Computed values

formula	space group	case	theory	remark	result
In₃Ga₂PSb₄	No. 160	-	MACE-MPA-0 (machine-learned potential)	-	elastic constant C44 17.48 GPa; Poisson's ratio (Hill average) 0.303; Vickers hardness (empirical estimate) 3.078 GPa; longitudinal speed of sound in a polycrystal 3.716 km/s; transverse speed of sound in a polycrystal 1.974 km/s; elastic Debye temperature 207.3 K
(001) Rh₂WO₆ surface	No. 136	d_slab = 4.5 Å	hybrid DFT (HSE06)	doubtful: this k-mesh is coarse for a metal	electron affinity 4.28 eV
SrCaMnSe3	Cmcm	neutral Mn vacancy, 36-atom cell	PBEsol+DMFT	not the ground state	largest lasting moment of a d shell in the paramagnet 4.689 μB; largest instantaneous moment of a d shell 4.724 μB
TiNbMoAl	No. 99	-	DFT (PBEsol)	without LO-TO splitting	highest zone-center phonon 313 cm⁻¹